1. α-cristobalite SiO$_2$ (101) with silanol number α$_{OH}$ = 4.9 nm⁻² (single silanols), C atom (in C4H11NSi; bonded to 2 H, N and C; one of 2 alike) of the adsorbed product of the step O-SiH2(NEt2)* + H → O-SiH(NEt2)* + H2 (earlier: SiH2(NEt2)2 binds at O-H and loses NEt2 as HNEt2), areal coverage of 0.61 per square nanometer: PBEsol ΔSCF on r2SCAN+rVV10 geometries (remark: not checked against measurements; the product may have lower forms) core-level C 1s binding-energy shift (relative to C bonded to 2 H, N and C in gaseous SiH2(NEt2)2) -0.03 eV
2. Ru(0001), with a quarter layer of O in hcp hollows (2×2), C atom (in C11H13Hf; bonded to H, 2 C and Hf; one of 10 alike) of reacted HfCp2Me2 (split into C11H13Hf (on O) and CH3 (on Ru)), coverage 0.99 per nm²: RPBE ΔSCF on r2SCAN+rVV10 geometries (remark: not checked against measurements; other products may be lower) core-level C 1s binding-energy shift (relative to C bonded to H, 2 C and Hf in gaseous HfCp2Me2, after adding the adsorbate-free surface's work function) -0.34 eV
3. Cu(111) (clean surface), C atom (bonded to 3 H and N; one of 2 alike) of intact adsorbed SiMe3(NMe2), areal coverage of 1.14 per square nanometer: RPBE ΔSCF on r2SCAN+rVV10 geometries (remark: not checked against measurements) C 1s core-level shift vs. C bound to 3 H and N in gas-phase DMATMS after adding the work function of the adsorbate-free surface -0.92 eV
4. bare Si(100) slab with p(2×2) dimer buckling, C atom (bonded to 3 F and C; one of 2 alike) of intact adsorbed hexafluoroacetylacetone (enol), areal coverage of 0.85 per square nanometer: PBEsol ΔSCF on r2SCAN+rVV10 geometries (remark: not checked against measurements; less sure, as electrons probably drifted into a level that the hole pulls down) C 1s BE shift relative to the C site in gaseous H(hfac) with bonds to 3 F and C and heavy-atom neighbors at 1.32, 1.34, 1.35 and 1.54 Å -1.59 eV
5. hydroxylated m-ZrO$_2$(-111) at a bridging OH coverage of 4.5 nm⁻², C atom (in C3H7Cl2Si; bonded to 2 H and 2 C) of reacted Si(nPr)Cl3 (split into C3H7Cl2Si (on O and Zr) and Cl (on Zr)), areal coverage of 0.75 per square nanometer: HSE06 ΔSCF on r2SCAN+rVV10 geometries (remark: not checked against measurements; other products may be lower) core-level C 1s binding-energy shift (relative to C bonded to 2 H and 2 C in gaseous Si(nPr)Cl3) -1.85 eV
6. Ir(111) with one fcc-bound O atom per four top-layer Ir atoms (2×2 periodicity), C atom (bonded to 3 H and Si; one of 3 alike) of intact adsorbed SiMe3(NMe2), areal coverage of 0.98 per square nanometer: RPBE ΔSCF on r2SCAN+rVV10 geometries (remark: not checked against measurements; at best metastable, as a reacted form is lower) C 1s core-level shift vs. C bound to 3 H and Si in gas-phase DMATMS after adding the work function of the adsorbate-free surface -0.28 eV
7. bare CoSi2(111), ending in a Si-Co-Si trilayer, C atom (bonded to F and 2 C; one of 2 alike) of intact adsorbed hexafluorobutadiene, coverage 0.91 per nm²: r2SCAN ΔSCF on r2SCAN+rVV10 geometries (remark: not checked against measurements; at best metastable, as a reacted form is lower) core-level C 1s binding-energy shift (relative to C bonded to 2 C and F in gaseous C4F6, after adding the adsorbate-free surface's work function) -2.71 eV, initial-state part of the C 1s shift (relative to C bonded to 2 C and F in gaseous C4F6, after adding the adsorbate-free surface's work function) 0.04 eV, final-state (screening) part of the C 1s shift (relative to C bonded to 2 C and F in gaseous C4F6, after adding the adsorbate-free surface's work function) -2.75 eV
8. bare TiN(100), C atom (bonded to 3 H and N; one of 8 alike) of intact adsorbed Hf(NMe2)4, coverage 0.86 per nm²: r2SCAN ΔSCF on r2SCAN+rVV10 geometries (remark: not checked against measurements; the hole is probably overscreened in this small cell) C 1s XPS chemical shift vs. C bonded to 3 H and N in tetrakis(dimethylamido)hafnium vapor with the work function of the adsorbate-free surface added -1.60 eV, final-state (screening) part of the C 1s shift (relative to C bonded to 3 H and N in gaseous Hf(NMe2)4, after adding the adsorbate-free surface's work function) -1.94 eV
9. bare a-InGaZnO$_4$, C atom (in CH3; bonded to 3 H, and to In of the surface) of reacted ZnMe2 (split into CH3Zn (on O) and CH3 (on In)), areal coverage of 0.86 per square nanometer: PBEsol ΔSCF on r2SCAN+rVV10 geometries (remark: not checked against measurements; one small patch, and a learned potential made the glass; other products may be lower) core-level C 1s binding-energy shift (relative to C bonded to 3 H and Zn in gaseous ZnMe2) -0.01 eV
10. bare Mo(110), C atom (bonded to 3 H and C; one of 2 alike) of intact adsorbed AlMe2(OiPr), coverage 0.89 per nm²: PBEsol ΔSCF on r2SCAN+rVV10 geometries (remark: not checked against measurements; at best metastable, as a reacted form is lower) core-level C 1s binding-energy shift (relative to C bonded to 3 H and C in gaseous AlMe2(OiPr), after adding the adsorbate-free surface's work function) -0.73 eV
11. bare (0001) face of beta-Si$_3$N$_4$, C atom (in CH3; bonded to 3 H, and to Si of the surface) of reacted SiMe3(NMe2) (split into C4H11NSi (on N and Si), H (on N) and CH3 (on Si)), areal coverage of 0.67 per square nanometer: HSE06 ΔSCF on r2SCAN+rVV10 geometries (remark: not checked against measurements; the surface is metastable, as it has a lower form; other products may be lower) ΔE$_B$(C 1s) relative to C bound to one Si and 3 H in gaseous (CH3)3SiN(CH3)2 -0.51 eV
12. hydroxylated α-Al2O3(0001), with 15.3 bridging OH per nm², C atom (in C2H5S; bonded to 3 H and C) of the adsorbed product of the step OH* + EtSH → SEt* + H2O, coverage 0.73 per nm²: HSE06 ΔSCF on r2SCAN+rVV10 geometries (remark: not checked against measurements; the product may have lower forms) C 1s core-electron binding energy shift (ΔCEBE) from C bonded to 3 H and C in an isolated EtSH molecule -1.74 eV
13. 4H-carborundum, As$_\text{Si}$-V$_\text{C}$, 4H polytype, charge -1, on the C site with 4 Si at 1.89 Å and the Si site with 4 C at 1.89 to 1.90 Å, atom: C with 3 Si at 1.87 to 1.89 Å and 1 As at 1.99 Å, 2.0 Å from the defect: HSE06 ΔSCF on r2SCAN geometries (remark: such values missed their lab check) C 1s BE shift referenced to the same crystallographic site in the pristine host -0.01 eV, ΔE$_B$(C 1s) relative to the perfect-crystal C site average 0.02 eV
14. bare GaAs(110), C atom (bonded to H, N and C; one of 2 alike) of intact adsorbed pyridine, coverage 0.74 per nm²: r2SCAN ΔSCF on r2SCAN+rVV10 geometries (remark: not checked against measurements; less sure, as electrons probably drifted into a level that the hole pulls down) core-level C 1s binding-energy shift (relative to C bonded to H, N and C in gaseous pyridine) -0.38 eV, final-state (screening) part of the C 1s shift (relative to C bonded to H, N and C in gaseous pyridine) -2.14 eV
15. Si0.5Ge0.5(100)-(2×1), with one H on each dimer atom, C atom (in C2H2F3O2; bonded to 3 F and C) of reacted CF3COOH (turned into C2H2F3O2 (with H from the slab, on Si)), coverage 0.82 per nm²: r2SCAN ΔSCF on r2SCAN+rVV10 geometries (remark: not checked against measurements; one random arrangement of the alloy; other products may be lower) C 1s core-electron binding energy shift (ΔCEBE) relative to C bound to 3 F and C in an isolated CF$_3$COOH molecule -2.08 eV, C 1s chemical shift in the initial-state approximation, referenced to carbon bonded to 3 F and one C in the free CF$_3$COOH molecule -0.66 eV, C 1s final-state shift vs. C with 3 F and one C as nearest neighbors in CF$_3$COOH vapor -1.42 eV
16. bare NiSi(010), in the setting Pnma, whose b is the shortest axis, C atom (in C5H5Mg; bonded to H, 2 C and Mg; one of 5 alike) of reacted MgCp2 (split into C5H5Mg (on Ni) and C5H5 (on Ni and Si)), coverage 0.89 per nm²: PBEsol ΔSCF on r2SCAN+rVV10 geometries (remark: not checked against measurements; the thin slab distorts; the surface is metastable, as it has a lower form; other products may be lower; a charge-transfer final state, so the main line may lie higher) core-level C 1s binding-energy shift (relative to C bonded to H, 2 C and Mg in gaseous MgCp2, after adding the adsorbate-free surface's work function) -0.84 eV